When the gas-phase reaction [Nb(OH)5]2 → 2 Nb(OH)5 is calculated with CCSD(T)//PBE0-D3(BJ) (remark: not checked against measurements), the dissociation enthalpy (T = 298 K) is 154.0 kJ/mol. We ran ωB97M-V//PBE0-D3(BJ) on the gas-phase reaction [LuMe3]2 → 2 LuMe3 (remark: not checked against measurements) and found that its dissociation enthalpy (T = 298 K) is 224.4 kJ/mol, its G(products) − G(reactants) at 298 K and 1 bar is 169 kJ/mol, its G(products) − G(reactants) at 500 K and 1 bar is 131 kJ/mol and its G(products) − G(reactants) at 700 K and 1 bar is 93 kJ/mol. We ran ωB97M-V//PBE0-D3(BJ) on the gas-phase reaction [GaPh3]2 → 2 GaPh3 (remark: not checked against measurements; the dimer is a loose pair) and found that its dissociation enthalpy (T = 298 K) is 69.1 kJ/mol, its G(products) − G(reactants) at 298 K and 1 bar is 7 kJ/mol, its G(products) − G(reactants) at 500 K and 1 bar is -39 kJ/mol and its G(products) − G(reactants) at 700 K and 1 bar is -85 kJ/mol. When the gas-phase reaction [Ga(CF3)3]2 → 2 Ga(CF3)3 is calculated with PBE0-D3(BJ) (remark: the dimer is a loose pair), the dissociation enthalpy (T = 298 K) is 67.3 kJ/mol and the entropy change of the reaction at 298 K and 1 bar is 201 J/(mol K). When the gas-phase reaction [InH3]2 → 2 InH3 is calculated with ωB97M(2)//PBE0-D3(BJ) (remark: not checked against measurements), the dissociation enthalpy (T = 298 K) is 97.9 kJ/mol. When the gas-phase reaction [Li(OtBu)]2 → 2 Li(OtBu) is calculated with PBE0-D3(BJ) (remark: not checked against measurements), the dissociation enthalpy (T = 298 K) is 244.0 kJ/mol and the entropy change of the reaction at 298 K and 1 bar is 140 J/(mol K). When the gas-phase reaction [AlCl2(OiPr)]2 → 2 AlCl2(OiPr) is calculated with ωB97M(2)//PBE0-D3(BJ) (remark: not checked against measurements), the dissociation enthalpy (T = 298 K) is 305.5 kJ/mol. When the gas-phase reaction [TiEt4]2 → 2 TiEt4 is calculated with PBE0-D3(BJ) (remark: not checked against measurements; the dimer is a loose pair), the dissociation enthalpy (T = 298 K) is 24.4 kJ/mol and the entropy change of the reaction at 298 K and 1 bar is 202 J/(mol K). We ran ωB97M-V//PBE0-D3(BJ) on the gas-phase reaction [Cu(iPr-amd)]2 → 2 Cu(iPr-amd) (iPr-amd: N,N'-diisopropylacetamidinato) (remark: not checked against measurements; the functionals disagree widely) and found that its dissociation enthalpy (T = 298 K) is 393.8 kJ/mol, its G(products) − G(reactants) at 298 K and 1 bar is 320 kJ/mol, its G(products) − G(reactants) at 500 K and 1 bar is 269 kJ/mol and its G(products) − G(reactants) at 700 K and 1 bar is 219 kJ/mol. When the gas-phase reaction Ni2Cl4 → 2 NiCl2 is calculated with optB88-vdW//PBE0-D3(BJ) (remark: not checked against measurements; a ground state's spin is unsure), the ΔH_298 of dissociation is 98.1 kJ/mol. When the gas-phase reaction [Hf(vinyl)4]2 → 2 Hf(vinyl)4 is calculated with ωB97M-V//PBE0-D3(BJ) (remark: not checked against measurements), the dissociation enthalpy (T = 298 K) is 64.0 kJ/mol, the G(products) − G(reactants) at 298 K and 1 bar is -4 kJ/mol, the G(products) − G(reactants) at 500 K and 1 bar is -48 kJ/mol and the G(products) − G(reactants) at 700 K and 1 bar is -89 kJ/mol. We ran ωB97M-V//PBE0-D3(BJ) on the gas-phase reaction [InCl2(OMe)]2 → 2 InCl2(OMe) (remark: not checked against measurements) and found that its dissociation enthalpy (T = 298 K) is 239.2 kJ/mol, its G(products) − G(reactants) at 298 K and 1 bar is 177 kJ/mol, its G(products) − G(reactants) at 500 K and 1 bar is 133 kJ/mol and its G(products) − G(reactants) at 700 K and 1 bar is 89 kJ/mol.